First-principles data

FeMn5Sn2 (Amm2, no. 38), +1.2% (010) biaxial strain
functional: DFT (PBE)
longest Fe–neighbour distance in the first coordination sphere: 3.036 Å
strain perpendicular to the (010) plane: -0.853 %

B2FePd (Amm2, no. 38), +1.2% (001) biaxial strain
functional: DFT (PBE)
longest Fe–neighbour distance in the first coordination sphere: 2.259 Å
strain perpendicular to the (001) plane: -1.694 %

FeRu (Cm, no. 8), +0.5% (001) biaxial strain
functional: DFT (PBEsol)
remark: doubtful
longest Fe–neighbour distance in the first coordination sphere: 2.633 Å
strain perpendicular to the (001) plane: -0.411 %

CoFe4Mn3 (C2/m, no. 12), uniaxial strain ε = -1% along [100]
functional: DFT (PBEsol)
longest Fe–neighbour distance in the first coordination sphere: 2.430 Å
average strain perpendicular to the loading direction: 0.309 %